DFT results

Within r2SCAN+rVV10, the reaction P-O + CH3OH → P-OCH3 + H-O of one molecule with one P-O bond in BPSG oxide with atomic ratios B/Si = 3/14 and P/Si = 2/14 (simulation cell Si28B6P4O75) (molecule still unreacted next to one typical bond of 1.57 Å, first shell of 4 O around the attacked P and 1 P + 1 Si around the departing O, whose bond angle is 123°) (remark: the glass is a bond-switching model) is found to have a Bader charge on P at the site of attack of 3.78 e, a net Bader charge on the departing O of -1.59 e, a Bader charge of the molecule-derived O of -1.21 e and an AIM charge on the hydrogen atom being transferred of 0.66 e. The reaction P=O + H2 → P(H)-OH of one molecule with one P=O bond in P-doped amorphous SiO2 (PSG) with eight Si atoms for every P atom (simulation cell Si32P4O74) (at one 1.46 Å bond picked for a low transition state, with the attacked P bonded to 4 O, and the double bond's O to 1 P, in the product) was studied in r2SCAN+rVV10 (remark: the glass is a bond-switching model), where its Bader charge on P at the site of attack equals 3.53 e, its Bader charge on the O atom of the double bond equals -1.40 e, its Bader charge of the molecule-derived attacking H equals -0.48 e and its AIM charge on the hydrogen atom being transferred equals 0.64 e.